First-principles data

CoPt3 in Pm-3m, +3% biaxial strain in the (001) plane
functional: GGA-PBEsol
remark: without LO-TO splitting
maximum zone-center phonon frequency (no LO-TO splitting): 199 cm-1

Ba2V3O9 in P21, +2.25% uniaxial strain along [001], other dimensions held
functional: GGA-PBEsol
softest optical mode frequency at q = 0 (negative if unstable): 51.78 cm-1